Simulation summary

- α-cristobalite SiO₂(101) surface with 4.9 single silanol groups per nm², band of the Si-O stretch of OH bonded to Si (mixed with the bend of OH bonded to Si; motion of the slab's own bonds; the lower in wavenumber of 2 such; one mode per cell) at the reacting site after the step O-SiMe3* + SiH2Cl2 → O-SiH2Cl* + SiMe3Cl (earlier: SiMe3(NMe2) binds at O-H and loses NMe2 as HNMe2), 1.6 nm² cell: PBEsol (remark: not checked against measurements; the product may have lower forms; rough, from few k-points) sum of the two in-plane components of the infrared intensity per cell 230 km/mol